Computed values

formula & system & theory & remark & result \\
\hline
a-SiCN:H (39 at.% H, Si$_{36}$N$_{22}$C$_{28}$H$_{54}$) & reaction Si-H + CH3OH → Si-OCH3 + H2 of one molecule with one Si-H bond, at one 1.49 Å bond picked as typical, with the attacked Si bonded to 1 H, 2 N and 1 C, and the leaving H to 1 Si & r²SCAN+rVV10 & the glass is a bond-switching model & zero-point correction to the energy of the molecule beside the bond before it reacts (relative to the free gas and the empty glass) 0.06 eV; zero-point correction to the transition-state energy (relative to the free gas and the empty glass) -0.08 eV; zero-point correction to the reaction energy (from the free gas and the empty glass, with the by-product removed to the gas) -0.18 eV \\
MeSH adsorbed on bare NiSi(010), in the setting Pnma, whose b is the shortest axis & coverage 0.89 per nm², intact & vdW-DF2 & the thin slab distorts; the surface is metastable, as it has a lower form; at best metastable, as a reacted form is lower in r2SCAN+rVV10 & shortest bond from adsorbate S to surface Ni 2.46 Å \\
polar Pca2₁ HfO$_2$ containing Sm on 12.5% of cation sites together with compensating O-site vacancies on 3.12% of O sites & stress-free, one quasi-random Hf28Sm4O62 cell & PBEsol & - & mean static permittivity (at fixed strain) 23.7; static permittivity along the long axis a (at fixed strain) 20.8; static permittivity along b (at fixed strain) 24.4; static permittivity along the polar axis c (at fixed strain) 26.1 \\
a-InGaZnO (In:Ga:Zn = 4:1:1) & O atom (bonded to 2 In, 1 Ga and 1 Zn; 3.48 Å from the defect) at interstitial H (charge -1; as a hydroxyl; nearest metals Zn at 2.2 Å, In at 2.4 Å, In at 2.6 Å, Ga at 2.7 Å and Zn at 3.2 Å) & r2SCAN & such values missed their lab check; a learned potential made the glass; the structure isn't a minimum in HSE06; metals trap two of the electrons, and in HSE06 such forms are almost never as stable as charge +1; includes a lasting rearrangement of the glass & quadrupole coupling C_Q of ¹⁷O -3.12 MHz; field-gradient asymmetry η 0.34 \\